When a (11-20)-oriented La2GaAl2Ge surface (space group P-6m2, hexagonal) (4.3 Å film) is calculated with DFT-r2SCAN, the average nearest-neighbor distance ⟨dNN⟩ is 2.698 Å, the extent of the slab's atomic coordinates along the surface normal is 2.675 Å and the separation of the closest pair of atoms is 2.404 Å.
We ran DFT-r2SCAN on the (110) surface of Ta5Mo4 (space group I4/mmm) (13.6 Å film) and found that its average nearest-neighbor distance ⟨dNN⟩ is 2.732 Å, its extent of the slab's atomic coordinates along the surface normal is 11.30 Å and its separation of the closest pair of atoms is 2.713 Å.
We ran DFT-r2SCAN on a (001)-oriented Pb2CdS3 surface (space group Immm, orthorhombic) (12.1 Å film) and found that its average nearest-neighbor distance ⟨dNN⟩ is 2.717 Å, its extent of the slab's atomic coordinates along the surface normal is 10.16 Å and its separation of the closest pair of atoms is 2.549 Å.
When a (010)-oriented MgSc5Se6 surface (space group C2/m, monoclinic) (11.5 Å film) is calculated with DFT-r2SCAN, the average nearest-neighbor distance ⟨dNN⟩ is 2.644 Å, the extent of the slab's atomic coordinates along the surface normal is 9.937 Å and the separation of the closest pair of atoms is 2.591 Å.
We ran DFT-r2SCAN on a (10-11)-oriented Mg6Pt2Ag surface (space group P-3m1, trigonal) (3.6 Å film) and found that its average nearest-neighbor distance ⟨dNN⟩ is 2.595 Å, its extent of the slab's atomic coordinates along the surface normal is 3.412 Å and its separation of the closest pair of atoms is 2.519 Å.
When CsGaBiH (space group P3m1, trigonal) is calculated with DFT-r2SCAN (remark: doubtful: two programs disagree under PBEsol), the average nearest-neighbor distance ⟨dNN⟩ is 2.225 Å and the average distance from Ga to the nearest atom is 1.629 Å.
When a (110)-oriented MoGeO4 surface (space group I41md, tetragonal) (4.5 Å film) is calculated with DFT-r2SCAN, the average nearest-neighbor distance ⟨dNN⟩ is 1.810 Å, the extent of the slab's atomic coordinates along the surface normal is 4.904 Å and the separation of the closest pair of atoms is 1.700 Å.
When a slab cut parallel to the (001) plane of Zr4NbC4 (about 9 Å thick (on the ordered crystal's own axes), with B for the outermost C) is calculated with DFT-PBEsol, the average nearest-neighbor distance ⟨dNN⟩ is 2.234 Å, the vertical distance between the top and bottom atoms is 7.204 Å and the nearest-neighbour separation between a substitutional atom and the host film is 2.215 Å.